B1-phase AlN with Mg occupying 25% and Si occupying 25% of cation sites, stress-free, one quasi-random Al24Mg12Si12N48 cell by HSE06 on r2SCAN+rVV10 geometries (remark: the same calculation in r2SCAN+rVV10 missed its lab check) => E − Ewz 332.2 meV per formula unit
B3-type GaN with cation-site occupancies of 8.33% Mg and 8.33% Zr, stress-free, one quasi-random Ga40Mg4Zr4N48 cell by LDA (remark: not checked against measurements) => E − Ewz 16.7 meV per formula unit
cubic zinc-blende GaN with 8.33% of the cations substituted by Sb, stress-free, one quasi-random Ga44Sb4N48 cell by GGA-PBEsol (remark: not checked against measurements) => E − Ewz 13.3 meV per formula unit
layered hexagonal (held flat) Al0.83Sc0.17N with compensating vacancies on 2.08% of the cation sites and compensating vacancies on 2.08% of the N sites, stress-free, one quasi-random Al39Sc8N47 cell by LDA (remark: not checked against measurements) => E − Ewz 74.1 meV per formula unit
rock salt AlN with Cr on 8.33% of the cation sites, stress-free, one quasi-random Al44Cr4N48 cell by r2SCAN+rVV10 (remark: this method missed its lab check; an electronic state is unsure) => E − Ewz 144.6 meV per formula unit
cubic zinc-blende AlN with 8.33% of the cations substituted by Y, stress-free, one quasi-random Al44Y4N48 cell by r2SCAN+rVV10 (remark: not checked against measurements) => E − Ewz 67.0 meV per formula unit
Lu-doped layered hexagonal GaN (33.3% of cation sites, layers held flat), stress-free, one quasi-random Ga32Lu16N48 cell by LDA (remark: not checked against measurements) => E − Ewz 221.9 meV per formula unit
rocksalt (RS) Zn₀.₆₇Mg₀.₃₃O supercell with 4.17 substitutional Na atoms per 100 cation sites and 2.08 compensating vacancies per 100 O sites, stress-free, one quasi-random Zn30Mg16Na2O47 cell by LDA (remark: the same calculation in r2SCAN+rVV10 missed its lab check) => E − Ewz 9.8 meV per formula unit